compound  case  functional  remark  mean ICOHP of the intact back bonds to As before the modification (surface Ga bonded to 1 H of the added atoms) [eV]  mean ICOHP of the intact back bonds to As after the modification (surface Ga bonded to 1 H of the added atoms) [eV]
GaAs(110) surface carrying 8.9 adsorbed hydrogen atoms per nm², with no adsorbates beforehand  A = 1.35 nm² per surface cell  r2SCAN+rVV10  from a provisional projection  -5.45  -4.84